Simulation summary

| Formula | Space group | System | Theory | Remark | Result |
|---|---|---|---|---|---|
| zincblende gallium(III) nitride | - | (001) biaxial strain, ε = -1.2% | Stillinger-Weber (force field) | - | energy relative to the unstrained cell 3.423 meV/atom; mean in-plane stress, positive in tension -4.013 GPa |
| ordered Al₀.₅Ga₀.₅N | #123 | -0.5% uniaxial deformation along [110] | PET-OMat-S+D3(BJ) (machine-learned potential) | - | energy relative to the unstrained cell 0.200 meV/atom; uniaxial stress, positive in tension -1.467 GPa |
| Ag4PdNiSn2 | Pm | -2% biaxial strain in the (001) plane | MACE-MPA-0 (machine-learned potential) | - | energy relative to the unstrained cell 4.263 meV/atom; mean in-plane stress, positive in tension -1.834 GPa |
| Cu₂InAlO₄ | #12 | -1.6% uniaxial deformation along [010] | PET-MAD-S 1.6 (machine-learned potential) | - | energy relative to the unstrained cell 1.851 meV/atom; uniaxial stress, positive in tension -3.143 GPa |
| CdI2 | - | sheet, +0.8% biaxial strain in its plane | PET-MAD-S 1.6+D3(BJ) (machine-learned potential) | - | energy relative to the unstrained cell 0.721 meV/atom; mean in-plane stress, positive in tension 0.273 N/m |
| GeTiO4 | P312 | +1% biaxial strain in the (0001) plane, other dimensions held | rigid-ion Morse (force field) | doubtful | energy relative to the unstrained cell 3.187 meV/atom; mean in-plane stress, positive in tension 2.273 GPa |
| Sn4S5Se3 | P3m1 | -1.5% biaxial strain in the (0001) plane | PET-MAD-S 1.6+D3(BJ) (machine-learned potential) | - | energy relative to the unstrained cell 5.149 meV/atom; mean in-plane stress, positive in tension -2.347 GPa |
| ordered InP₀.₇₅As₀.₂₅ | #38 | applied [100]–[001] shear of +3% | GFN1-xTB (tight binding) | - | energy relative to the unstrained cell 2.147 meV/atom; shear stress 0.868 GPa |
| Ga₆AlSb₇ | #44 | +1% biaxial strain in (001), no Poisson relaxation | MACE-MPA-0 (machine-learned potential) | - | energy relative to the unstrained cell 2.000 meV/atom; mean in-plane stress, positive in tension 1.051 GPa |
| beta-ZrSi | Cmcm | -2.25% biaxial strain in the (010) plane | MACE-MPA-0 (machine-learned potential) | - | energy relative to the unstrained cell 23.29 meV/atom; mean in-plane stress, positive in tension -10.01 GPa |
| HfZr₃Au₆In₆ | #121 | (001) biaxial strain, ε = -1.6% | PET-OMat-S (machine-learned potential) | - | energy relative to the unstrained cell 3.335 meV/atom; mean in-plane stress, positive in tension -1.682 GPa |
| HfZr3Se8 | P-3m1 | +0.5% biaxial strain in the (0001) plane | DFT-LDA | - | energy relative to the unstrained cell 0.552 meV/atom; mean in-plane stress, positive in tension 0.736 GPa |
| Cd₂Al₃GaS₈ | #5 | (010) biaxial strain, ε = +1.5% | GGA-PBEsol | - | energy relative to the unstrained cell 1.235 meV/atom; mean in-plane stress, positive in tension 0.653 GPa |
| Zr₆CN₃ | #146 | +1.5% uniaxial deformation along [0001] | PET-MAD-S 1.6 (machine-learned potential) | - | energy relative to the unstrained cell 2.731 meV/atom; uniaxial stress, positive in tension 4.033 GPa |
| In₂GaSb₃ | #119 | (001) biaxial strain, ε = +3% | GGA-PBE | doubtful | energy relative to the unstrained cell 10.23 meV/atom |
| Hg₅S₃SeTe | #160 | (0001) biaxial strain, ε = -3% | CHGNet 0.3.0 (machine-learned potential) | - | energy relative to the unstrained cell 7.015 meV/atom; mean in-plane stress, positive in tension -1.246 GPa |
| ordered Ga₀.₂₅Al₀.₇₅N | #8 | (001) biaxial strain, ε = -1.2% | PET-OMat-S+D3(BJ) (machine-learned potential) | - | energy relative to the unstrained cell 3.723 meV/atom; mean in-plane stress, positive in tension -4.751 GPa |
| LuNi4P2 | P42/mnm | +1.5% biaxial strain in the (100) plane | MACE-MPA-0 (machine-learned potential) | - | energy relative to the unstrained cell 4.262 meV/atom; mean in-plane stress, positive in tension 3.504 GPa |
| ReSTe | F-43m | -0.75% biaxial strain in the (001) plane | GGA-PBE | - | energy relative to the unstrained cell 1.075 meV/atom; mean in-plane stress, positive in tension -1.034 GPa |
| ordered Hg₀.₅Zn₀.₅Te | #115 | -1.5% uniaxial deformation along [110] | GGA-PBEsol | - | energy relative to the unstrained cell 0.681 meV/atom; uniaxial stress, positive in tension -0.444 GPa |
| Ba2ZrTiO6 | P4/mmm | -1.5% uniaxial strain along [110] | GGA-PBEsol | - | energy relative to the unstrained cell 2.642 meV/atom; uniaxial stress, positive in tension -3.946 GPa |
| YScInN₃ | #12 | applied [010]–[001] shear of +1.5% | SevenNet-0 (machine-learned potential) | - | energy relative to the unstrained cell 0.816 meV/atom; shear stress 1.323 GPa |
| Cd4SeTe3 | P3m1 | +2% biaxial strain in the (0001) plane, other dimensions held | PET-OMAD-S (machine-learned potential) | - | energy relative to the unstrained cell 7.501 meV/atom; mean in-plane stress, positive in tension 1.753 GPa |
| SnGe3Si8 | P3m1 | -1% uniaxial strain along [0001] | GGA-PBE | - | energy relative to the unstrained cell 1.116 meV/atom; uniaxial stress, positive in tension -1.557 GPa |
| LaAgOS (lanthanum silver oxysulfide) | #156 | +2.4% uniaxial deformation along [1-100] | GGA-PBE | - | energy relative to the unstrained cell 1.336 meV/atom; uniaxial stress, positive in tension 0.793 GPa |
| rock-salt ZrN | Fm-3m | +2.25% uniaxial strain along [001], other dimensions held | PET-OMAD-S (machine-learned potential) | - | energy relative to the unstrained cell 8.881 meV/atom; uniaxial stress, positive in tension 10.29 GPa |
| Cd3STe2 | Cm | +2.4% biaxial strain in the (001) plane | Stillinger-Weber (force field) | - | energy relative to the unstrained cell 9.761 meV/atom; mean in-plane stress, positive in tension 2.074 GPa |
| Ni6Ge2P | P-62m | +1% biaxial strain in the (0001) plane | SevenNet-l3i5 (machine-learned potential) | - | energy relative to the unstrained cell 0.489 meV/atom; mean in-plane stress, positive in tension 0.631 GPa |
| SnGe₇Si₄ | #156 | (0001) biaxial strain, ε = +2% | GFN1-xTB (tight binding) | - | energy relative to the unstrained cell 7.866 meV/atom; mean in-plane stress, positive in tension 2.560 GPa |
| Rb₂AgInBr₆ | #225 | (001) biaxial strain, ε = -2.4% | GGA-PBEsol | - | energy relative to the unstrained cell 6.983 meV/atom; mean in-plane stress, positive in tension -1.556 GPa |
| gallium antimonide-I | - | +3% uniaxial deformation along [111] | MACE-MPA-0 (machine-learned potential) | - | energy relative to the unstrained cell 7.085 meV/atom; uniaxial stress, positive in tension 2.529 GPa |
| Si₂CGe | #160 | +4.5% biaxial strain in (0001), no Poisson relaxation | PET-OMat-S (machine-learned potential) | - | energy relative to the unstrained cell 43.04 meV/atom; mean in-plane stress, positive in tension 8.708 GPa |